Ca2HfTaP4 (space group P2/m) / r²SCAN / single-crystal elastic constant C46 26.7 GPa
orthorhombic La2Al3Si4 (space group Cmce, No. 64) / r²SCAN / shortest Al–Si distance 2.49 angstrom / shortest La–Si distance 3.09 angstrom
tetragonal CaIn2Sb (space group I-4m2, No. 119) / r2SCAN+rVV10 / mean Bader basin volume V_Bader of Ca 14.6 Å³ / mean Bader basin volume V_Bader of In 27.9 Å³ / mean Bader basin volume V_Bader of Sb 35.1 Å³
rhombohedral AgScTe2 (space group R3m, No. 160) / r2SCAN+rVV10 / mean Bader basin volume V_Bader of Ag 24.7 Å³ / mean Bader basin volume V_Bader of Sc 11.8 Å³ / mean Bader basin volume V_Bader of Te 39.2 Å³